Simulation summary

According to transition-state theory on HSE06-D3(BJ)//r2SCAN+rVV10, tris(acetylacetonato)ruthenium adsorbed on a full inhibitor layer of (dimethylamino)trimethylsilane (bound by SiMe3(NMe2) + H* → SiC3H9* + C2H7N; 2.8 per nm²) on amorphous SiO₂ surface bearing 4.1 OH groups per nm² (10 Pa gas pressure, 1.45 nm² cell) (remark: not checked against measurements; crowded by its periodic images; one patch of a glass that a learned potential made; the slab has a lower form; with estimated vibrations) has a lg θ_eq for molecular adsorption at 250 °C, with no reactions considered of -7.0.

According to transition-state theory on ωB97M-V//r2SCAN+rVV10, benzotriazole adsorbed on non-crystalline Si₃N₄ with 4.3 surface NH₂ and 4.3 surface NH per square nanometer (10 Pa gas pressure, 1.16 nm² cell) (remark: not checked against measurements; one patch of a glass that a learned potential made; the slab has a lower form) has a lg θ_eq for molecular adsorption at 250 °C, with no reactions considered of -2.9.